First-principles data

We ran LDA on r2SCAN+rVV10 geometries on bulk brookite (Pbca) TiO2 (remark: not checked against measurements; these methods wrongly put other TiO2 phases below rutile) and found that its energy relative to bulk rutile (P42/mnm) is -31.7 meV per cation.